Calculated properties

* alpha-quartz SiO2: PBEsol energy relative to the P6222 structure -5.44 meV/atom